Calculated properties

Task: estimate the rev-vdW-DF2 result for the reaction CH3CH2OH* → CH3CHOH* + H* on Ru(0001) precovered with 1.3 PhEt per nm² (1.59 nm² cell, PhEt: ethylbenzene) (remark: this method missed its lab check on clean surfaces' barriers; the clean surface's cell may differ in width).
Answer: energy of the transition state less that on the clean surface, both relative to the gas 0.29 eV